SrLa₂Ag₂Al₇ (C2/m), neutral missing Al atom (6-fold site), 36-site supercell | HSE06 hybrid DFT | density of states within about 0.4 eV of the Fermi energy: 0.393 states/eV per atom
TiPtSO₃ (Cm) | r2SCAN meta-GGA | density of states within about 0.4 eV of the Fermi energy: 0.258 states/eV per atom
TiRh4Zn2Ge (P4/mmm), Pb substituting for Ge, 1 in 4 | r2SCAN meta-GGA | density of states within about 0.4 eV of the Fermi energy: 0.338 states/eV per atom
Ga3PSb2 (P3m1), neutral P vacancy, 24-atom cell | DFT-LDA | density of states within about 0.4 eV of the Fermi energy: 0.286 states/eV per atom
BaIrNiZn (R3m), Mg atom occupying a Zn lattice site, 1 of 8 replaced | HSE06 hybrid DFT | density of states within about 0.4 eV of the Fermi energy: 0.404 states/eV per atom
ScRuNiZn (F-43m), Hf substituting for Sc, 1 in 8 | r2SCAN+SOC | density of states within about 0.4 eV of the Fermi energy: 0.601 states/eV per atom
CaAg2GeSi (I4mm) | DFT (PBEsol) | density of states within about 0.4 eV of the Fermi energy: 0.308 states/eV per atom
Ca₂CoC₂N₂ (C2/c), Cu atom occupying a Co lattice site, 1 of 4 replaced | AM05 | density of states within about 0.4 eV of the Fermi energy: 0.247 states/eV per atom
LaThPt₄Si₄ (C2/m), As atom occupying a Si lattice site (site 2 of 2), 1 of 12 replaced | r2SCAN meta-GGA | density of states within about 0.4 eV of the Fermi energy: 0.371 states/eV per atom
RuCo₂Cu (P4/mmm) | MS0 | density of states within about 0.4 eV of the Fermi energy: 0.589 states/eV per atom | spin polarization around the Fermi energy: -4.14 % | highest spin magnetic moment among all atomic sites: 2.076 Bohr magnetons
Y₈NSe₃S₃ (R3̄m), neutral missing Y atom (5-fold site), 30-site supercell | MVS | density of states within about 0.4 eV of the Fermi energy: 0.377 states/eV per atom
Mn₄Co₅Ga (P4/mmm), Sn atom occupying a Ga lattice site, 1 of 4 replaced | N12 | density of states within about 0.4 eV of the Fermi energy: 0.816 states/eV per atom | spin polarization around the Fermi energy: 65.40 % | total spin moment ms of the cell: 65.22 Bohr magnetons | highest spin magnetic moment among all atomic sites: 2.777 Bohr magnetons
Hf₂Zr₄TiN₇ (Cm), neutral missing N atom (site 4 of 7), 42-site supercell | r2SCAN+SOC | density of states within about 0.4 eV of the Fermi energy: 0.342 states/eV per atom
HfTaNb₂S₈, Te atom occupying a S lattice site (next to 2 Nb and 1 Ta) in a sheet, 1 of 24 replaced | HSE06 hybrid DFT | density of states within about 0.4 eV of the Fermi energy: 0.287 states/eV per atom
MgScZr (P4/nmm), neutral Zr-on-Sc antisite defect, 24-site supercell | DFT (PBEsol) | density of states within about 0.4 eV of the Fermi energy: 0.941 states/eV per atom
Pd2O3 (Cmmm), neutral Pd vacancy (site 2 of 3), 30-atom cell | DFT (PBEsol) | density of states within about 0.4 eV of the Fermi energy: 0.473 states/eV per atom
B2 PdAl (Pm-3m), Pt substituting for Pd, 1 in 16 | MS0 | density of states within about 0.4 eV of the Fermi energy: 0.328 states/eV per atom
Y₅Si₃ (P6₃/mcm), Nb atom occupying a Si lattice site, 1 of 12 replaced | r2SCAN+SOC | density of states within about 0.4 eV of the Fermi energy: 0.633 states/eV per atom
Pt₂Au₂Cu₃ (P1̄), neutral Pt-on-Cu antisite defect (next to 4 Au, 6 Cu and 2 Pt), 28-site supercell | DFT (PBEsol) | density of states within about 0.4 eV of the Fermi energy: 0.499 states/eV per atom
Cr (Pm-3n) | SOGGA | density of states within about 0.4 eV of the Fermi energy: 0.835 states/eV per atom
Zr3Pt4 (R-3), Al substituting for Pt (site 1 of 3), 1 in 16 | TM | density of states within about 0.4 eV of the Fermi energy: 0.639 states/eV per atom
Ba₂TaRuO₆ (P4/mmm), neutral H interstitial, 30-site supercell | HSE06 hybrid DFT | density of states within about 0.4 eV of the Fermi energy: 0.018 states/eV per atom | total spin moment ms of the cell: 2 Bohr magnetons | highest spin magnetic moment among all atomic sites: 0.776 Bohr magnetons
Cu₃AsS₄ (P4̄3m) | mBEEF | density of states within about 0.4 eV of the Fermi energy: 0.355 states/eV per atom
Pd₈In₂Bi (Cmmm) | r2SCAN meta-GGA | density of states within about 0.4 eV of the Fermi energy: 0.395 states/eV per atom
Ru₂CoPtAl₄ (Cmmm), neutral Al-on-Ru antisite defect, 32-site supercell | r2SCAN meta-GGA | density of states within about 0.4 eV of the Fermi energy: 0.276 states/eV per atom | spin polarization around the Fermi energy: 9.64 % | total spin moment ms of the cell: 2.686 Bohr magnetons | highest spin magnetic moment among all atomic sites: 1.074 Bohr magnetons
TiMo₅Pt₂ (P4̄m2), neutral H interstitial, 32-site supercell | r2SCAN+D3(BJ)+SOC | density of states within about 0.4 eV of the Fermi energy: 0.920 states/eV per atom
W₂Sn₂S₇Se (Cm), neutral missing S atom (site 2 of 5), 36-site supercell | HISS | density of states within about 0.4 eV of the Fermi energy: 0.183 states/eV per atom
Y₂Co₄GaGe₃ (C222), Sn atom occupying a Ge lattice site (4-fold site), 1 of 9 replaced | HSE06 hybrid DFT | density of states within about 0.4 eV of the Fermi energy: 0.488 states/eV per atom
Ti₂MnTe₆ (P3̄m1) | DFT-LDA | density of states within about 0.4 eV of the Fermi energy: 0.586 states/eV per atom | spin polarization around the Fermi energy: 6.91 % | highest spin magnetic moment among all atomic sites: 3.518 Bohr magnetons
Sc₆N₅ (C2/m), neutral missing N atom (site 3 of 3), 33-site supercell | vdW-DF3-opt2 | density of states within about 0.4 eV of the Fermi energy: 0.301 states/eV per atom
Ca3Cu4 (R-3), Ag substituting for Cu (site 1 of 3), 1 in 16 | HSE06 hybrid DFT | density of states within about 0.4 eV of the Fermi energy: 0.381 states/eV per atom
θ-TaN (P6̄m2), Cd atom occupying a Ta lattice site, 1 of 18 replaced | r2SCAN-L | density of states within about 0.4 eV of the Fermi energy: 0.190 states/eV per atom